CoCu (P-6m2), (11-20) surface, 4.9 Å film | SevenNet-l3i5 (machine-learned potential) | surface energy γ: 1.89 J/m^2
Tl<sub>2</sub>WCl<sub>6</sub> (Fm-3m) | GGA-PBEsol (remark: doubtful) | density of states N(E) averaged over approximately E<sub>F</sub> ± 0.4 eV: 0.759 states/eV per atom
β-wolfram, (111) facet, 4.0 Å film | r²SCAN (remark: doubtful: it includes the strain energy of another functional's geometry) | surface energy γ: 3.83 J/m^2; vs expt.: W (Im-3m): mean surface energy = 2.765 J/m²
IrRh<sub>5</sub> (C2/m) | RPBE | density of states N(E) averaged over approximately E<sub>F</sub> ± 0.2 eV: 1.320 states/eV per atom
HfTiSi4 (F222), (110) surface, 4.3 Å film | rev-vdW-DF2 | E<sub>vac</sub> − E<sub>F</sub>: 3.90 eV
dilithium metasilicate (Cmc2<sub>1</sub>), (110) facet, 13.7 Å film | GGA-PBE | ionization potential: 6.92 eV
GaNbS<sub>2</sub>Se<sub>2</sub> (Pm) | HSE03 | calculated VBM–CBM gap: 0.37 eV
PtNi2Cu2Al5 (P3m1) | EAM (force field) | V/N: 15.3 Å³ per atom
BAlAsSb (R3m), (11-20) facet, 7.7 Å film | HSEsol | E<sub>vac</sub> − E<sub>CBM</sub>: 4.22 eV
lithium metagallate (I4<sub>1</sub>/amd), (001) facet, 10.7 Å film | r²SCAN | ionization potential: 5.83 eV
Cd2SSe (P4/nmm), (100) surface, 10.0 Å film | r²SCAN | average distance from each atom to its closest neighbor: 2.580 angstrom | film thickness (nucleus to nucleus): 8.224 angstrom | minimum atomic pair distance r<sub>min</sub>: 2.497 angstrom
WMoN2 (P63/mmc), neutral N vacancy, 32-atom cell, from the pure elements | GGA-PBEsol | formation enthalpy: 1.37 eV
Pd2Au3Ag (C2/m), (010) surface, 12.8 Å film | r²SCAN | E<sub>vac</sub> − E<sub>F</sub>: 4.83 eV
diiron silicide (I4/mmm), (001) facet, 17.6 Å film | r²SCAN (remark: doubtful) | E<sub>vac</sub> − E<sub>F</sub>: 4.52 eV
Na3AlGeSe (Ima2), (010) surface, 13.8 Å film | GGA-PBEsol | average distance from each atom to its closest neighbor: 2.754 angstrom | film thickness (nucleus to nucleus): 12.02 angstrom | minimum atomic pair distance r<sub>min</sub>: 2.511 angstrom
PdNi<sub>2</sub> (Immm), (100) facet, 4.0 Å film | GGA-PBE | surface energy γ: 1.86 J/m^2
ordered Sn<sub>0.75</sub>Ge<sub>0.25</sub>S<sub>2</sub> (P2/m), isolated sheet, 1 layer | r2SCAN+D3(BJ) | hole conductivity effective mass (directional harmonic mean): 0.432 m_0
Al3GaN4 (Pm-3m), neutral N interstitial, 32-atom cell | LDA | net spin magnetization integrated over the cell: 1 Bohr magnetons | largest local magnetic moment (spin contribution): 0.254 Bohr magnetons
Si<sub>5</sub>C<sub>3</sub>SnGe (Cm) | LDA (remark: doubtful: the cell and its end members may not have kept one structure) | mixing enthalpy with respect to Cm Si<sub>5</sub>C<sub>3</sub>Ge<sub>2</sub> and Cm Si<sub>5</sub>C<sub>3</sub>Sn<sub>2</sub>: 36.28 meV per atom
HfZrGe2O8 (I-4), N substituting for O (site 1 of 2), 1 in 16 | GGA-PBE | net spin magnetization integrated over the cell: 1 Bohr magnetons | largest local magnetic moment (spin contribution): 0.891 Bohr magnetons
IrCoGeSi (P2<sub>1</sub>), (100) facet, 9.3 Å film | GGA-PBE | surface energy γ: 1.53 J/m^2
Hf<sub>3</sub>SnGe<sub>2</sub>Si<sub>2</sub>O<sub>16</sub> (C2) | mBJ | average electron effective mass: 0.63 m_0
Si2CGe (R3m), (11-20) surface, 5.1 Å film | LDA | surface energy γ: 1.00 J/m^2
Mg5ZnO6, (100) film, about 13 Å thick, with Cu for the outermost Mg | GGA-PBEsol | E<sub>vac</sub> − E<sub>F</sub>: 5.43 eV